Simulation summary

Compound & System & Theory & Remark & Excess energy over a mechanical mixture of 0.25 perovskite BaTiO$_3$ and 0.75 perovskite PbTiO$_3$ [meV per formula unit] \\
\hline
perovskite BaTiO3 with 6 Pb for Ba in 8 formula units & one quasi-random cell, stress-free & DFT-PBEsol & not checked against measurements & 12.5 \\